HSE06 on r2SCAN geometries predicts that an O atom (bonded to 2 In, 1 Ga and 1 Zn; to 2 In and 2 Ga without the defect; 2.80 Å from the defect) at an O vacancy holding one H (charge -1; as H on metal; the missing O was bonded to 1 In and 2 Ga; nearest metals Ga at 1.5 Å, Zn at 1.6 Å, Zn at 2.3 Å, Ga at 2.5 Å and Ga at 3.0 Å) in amorphous-phase InGaZnO4 (remark: such values missed their lab check; a learned potential made the glass; metals trap two of the electrons, and in HSE06 such forms are almost never as stable as charge +1) has an oxygen-17 quadrupolar coupling C_Q of 3.88 MHz.

r2SCAN with semicore states gives an O atom (bonded to 4 In at 2.14 to 2.30 Å) in a-In–Ga–Zn–O with cation ratio In:Ga:Zn = 5:1:6 (defect-free, quenched sample 3) (remark: such values missed their lab check; a learned potential made the glass) an oxygen-17 quadrupolar coupling C_Q of 2.95 MHz.

DFT-r2SCAN gives an O atom (bonded to 2 In and 1 Ga; 3.39 Å from the defect) at interstitial H (charge -1; as a hydroxyl; nearest metals Ga at 2.7 Å, Zn at 2.7 Å, In at 2.9 Å, In at 2.9 Å and In at 3.1 Å) in a-In–Ga–Zn–O with cation ratio In:Ga:Zn = 2:2:1 (remark: such values missed their lab check; a learned potential made the glass; metals trap two of the electrons, and in HSE06 such forms are almost never as stable as charge +1) an oxygen-17 quadrupolar coupling C_Q of 5.94 MHz and an asymmetry parameter of the nuclear quadrupole interaction of 0.21.

HSE06 on r2SCAN geometries gives an O atom (bonded to 1 Ga and 3 Zn; 3.49 Å from the defect) at interstitial H (charge +1; as a hydroxyl; nearest metals Ga at 2.4 Å, Ga at 2.5 Å, Ga at 2.5 Å, Zn at 2.6 Å and Zn at 2.7 Å) in a-GaZnO (Ga:Zn = 1:1) (remark: such values missed their lab check; a learned potential made the glass) an oxygen-17 quadrupolar coupling C_Q of 2.64 MHz.

r2SCAN with semicore states gives an O atom (bonded to 2 In and 1 Zn at 1.99 to 2.18 Å) in a-InZnO (In:Zn = 1:2) (defect-free, quenched sample 1) (remark: such values missed their lab check; a learned potential made the glass) an oxygen-17 quadrupolar coupling C_Q of 3.80 MHz.

DFT-r2SCAN predicts that an O atom (bonded to 4 In; 3.21 Å from the defect) at an O vacancy (charge 0; the missing O was bonded to 3 In; nearest metals In at 1.7 Å, In at 1.8 Å, In at 2.8 Å, In at 3.3 Å and In at 3.7 Å) in a-InZnO (In:Zn = 2:1) (remark: such values missed their lab check; a learned potential made the glass; the sign means little, as η is near 1) has an oxygen-17 quadrupolar coupling C_Q of -1.96 MHz and an asymmetry parameter of the nuclear quadrupole interaction of 0.93.

LAK on r2SCAN geometries predicts that an O atom (bonded to 2 In and 1 Ga; to 3 In and 1 Ga without the defect; 2.87 Å from the defect) at an O vacancy holding one H (charge -1; as H on metal; the missing O was bonded to 1 In and 2 Ga; nearest metals In at 1.5 Å, Ga at 1.7 Å, Ga at 2.7 Å, Ga at 3.5 Å and In at 3.7 Å) in amorphous In-Ga oxide (In:Ga = 1:1) (remark: such values missed their lab check; a learned potential made the glass; metals trap two of the electrons, and in HSE06 such forms are almost never as stable as charge +1) has an oxygen-17 quadrupolar coupling C_Q of 3.92 MHz.

LAK on r2SCAN geometries predicts that an O atom (bonded to 3 In and 1 Zn at 2.09 to 2.16 Å) in a-In–Ga–Zn–O with cation ratio In:Ga:Zn = 3:1:2 (defect-free, quenched sample 7) (remark: such values missed their lab check; a learned potential made the glass) has an oxygen-17 quadrupolar coupling C_Q of 2.76 MHz.